crystal	space group	system	method	work function [eV]
monoclinic TiCo₂NiSi₂(010) surface	P2₁/m	3.6 Å thick	r2SCAN	4.51